Calculated properties

crystal  symmetry  case  method  remark  result  measured
HfZr4Zn5  P4/mmm, No. 123  -  SOGGA  doubtful: it includes the strain energy of another functional's geometry  formation energy -0.3 eV per atom  -
HfTa2Si2  P4/mbm, No. 127  -  LDA  -  density of states within about 0.4 eV of the Fermi level 0.307 states/eV per atom  -
Sn6CGe5  P1  Bi substituting for Sn (site 6 of 6), 1 in 12  r²SCAN  -  density of states within about 0.4 eV of the Fermi level 0.188 states/eV per atom  -
Ba2PdZn3Ga4  P-4m2, No. 115  neutral Ga antisite on the Zn site (4-fold site), calculated in a cell of 30 atoms  HSE  -  density of states within about 0.4 eV of the Fermi level 0.384 states/eV per atom  -
Ga2Al4As5Sb  Cm  Ge substituting for As (site 2 of 5), 1 in 15  HSE  doubtful: it includes the strain energy of another functional's geometry  substitution energy 2.0 eV  -
RuBr3  P63/mcm  neutral Cu interstitial, 24-atom cell  r2SCAN+rVV10  -  density of states within about 0.4 eV of the Fermi level 0.621 states/eV per atom  -
K2TiRuO6  Fm-3m, No. 225  neutral B in an interstitial position, calculated in a cell of 40 atoms  r²SCAN  -  density of states within about 0.4 eV of the Fermi level 0.429 states/eV per atom  -
SrZnSn2  P21/m  -  PET-MAD-S 1.6 (machine-learned potential)  without LO-TO splitting  highest zone-center phonon 201 cm⁻¹  -
ZrIrP  Pnma, No. 62  -  GGA-PBEsol  -  density of states within about 0.4 eV of the Fermi level 0.248 states/eV per atom  -
Cu6Zn  R-3  Cd substituting for Zn, 1 in 4  LDA  doubtful: it includes the strain energy of another functional's geometry  substitution energy 0.8 eV  -
Ti2TaMoS8  Imm2, No. 44  -  rev-vdW-DF2  -  formation energy -1.2 eV per atom  -
LaRh2  P63/mmc, No. 194  (10-10) facet, 9.3 Å thick film  r2SCAN+SOC  doubtful: it includes the strain energy of another functional's geometry  surface energy 1.5 J/m²  -
V6IrGe  Pm-3, No. 200  neutral Ir-site vacancy, 32 atoms per supercell, pure elements as reference  r2SCAN+SOC  -  formation energy 5.4 eV  -
YSiO  R-3m, No. 166  (11-20) facet, 3.8 Å thick film  EV93  -  calculated band gap 0.3 eV  -
Mg2Cd5STe6  Cm, No. 8  neutral Te-site vacancy (site 3 of 6), calculated in a cell of 28 atoms  GGA-PBEsol  -  calculated widest gap near the Fermi level 1.049 eV; calculated gap between filled and empty levels 1.049 eV  -
fluorite CaF2  -  (311) facet, 8.2 Å thick film  r2SCAN+D4  -  ionization energy 7.4 eV  CaF2 (Fm-3m): ionisation energy 11.96 eV (printed as work function, counted from valence band top)
CrAuF6  R-3, No. 148  neutral Cr-site vacancy, calculated in a cell of 32 atoms  r²SCAN  -  largest spin moment on one atom 1.861 μB  -
HfZrN2  Pmmn, No. 59  -  PET-OMat-S (machine-learned potential)  -  lowest optical phonon at the zone centre (negative if imaginary) 109.6 cm⁻¹  -
Ba3LaFe2O9  P-3m1  neutral Ba vacancy (12-fold site), 30-atom cell  r²SCAN  -  density of states within about 0.4 eV of the Fermi level 0.182 states/eV per atom; spin polarisation near the Fermi level 3.78 %; net spin moment of the cell 12.82 μB; largest spin moment on one atom 2.667 μB  -
SrAuO2  C2/m, No. 12  substitutional P impurity at the O site (4-fold site), substituted fraction x = 1/12  r²SCAN  -  calculated widest gap near the Fermi level 0.807 eV; calculated gap between filled and empty levels 0.807 eV  -
Mg3La3IrPd2  P-62m, No. 189  -  v2-sregTM  -  calculated band gap 0.0 eV  -
Ru5RhPt2  P3m1  (11-20) surface, 6.8 Å film  r²SCAN  -  density of states within about 0.2 eV of the Fermi level 1.290 states/eV per atom  -
PuRu2Si2  I4/mmm  (100) surface, 8.2 Å film  GGA-PBEsol  doubtful: the result may have an error that comes from the set-up or the analysis  largest spin moment on one atom 4.967 μB  -
HfH2Se2  P-1, No. 2  -  BEEF-vdW  -  calculated widest gap near the Fermi level 0.761 eV; calculated gap between filled and empty levels 0.761 eV  -